DFT (r2SCAN) run on cubic BeCuP (space group F-43m, no. 216) finished: net magnetic moment = 0.00 μB per atom